SevenNet-l3i5 (machine-learned potential) run on CuGaO2 [R3m], (10-10)-plane biaxial strain: -1.2% finished: energy relative to the unstrained cell = 1.217 meV/atom, mean in-plane stress, positive in tension = -1.171 GPa
WC run on La2ScAlO6 [P4/mmm] finished: calculated smallest direct gap = 2.904 eV
PBE run on Ge3S5Se [P3m1] (remark: doubtful: it includes the strain energy of another functional's geometry) finished: energy of formation = -0.17 eV per atom
PBE run on Sn3SeTe2 [I4/mmm], strained +5.4% in shear between [001] and [100] finished: energy relative to the unstrained cell = 4.777 meV/atom, shear stress = 0.853 GPa
rSCAN run on ZrTi2Si2Ge [Cmmm], [100] axis strained uniaxially by +1.5% finished: volume = 16.3 Å³ per atom
LDA run on TaW2MoSe8 [P3m1] (remark: doubtful: it includes the strain energy of another functional's geometry) finished: energy of formation = -0.68 eV per atom
PET-MAD-S 1.6 (machine-learned potential) run on H2HfWO6 [R-3] finished: volume = 9.0 Å³ per atom
optB88-vdW run on HgBr [I4/mmm], [100] axis strained uniaxially by +0.8% (remark: doubtful) finished: hole mass (harmonic mean over directions) = 0.679 m_e
EAM (force field) run on Ti3Mo3Co7 [R3m] finished: volume = 13.7 Å³ per atom
rev-vdW-DF2 run on GeSi6C7 [R3m], at 4.5 GPa finished: lattice constant a = 2.810 Å, lattice constant c = 65.86 Å, density = 3.596 g/cm³, mean distance to the nearest neighbour = 1.775 Å, shortest distance from Si to its first shell of neighbours = 1.780 Å, longest distance from Si to its first shell of neighbours = 2.366 Å
PBE run on MgSnN2 [P3m1] finished: lattice constant a = 3.447 Å, lattice constant c = 5.593 Å, density = 4.935 g/cm³, mean distance to the nearest neighbour = 2.061 Å
mBJ run on LiBiO3 [R-3c] finished: calculated smallest direct gap = 1.332 eV [observed: LiBiO3 (Pccn): optical gap 1.8 eV (diffuse reflectance)]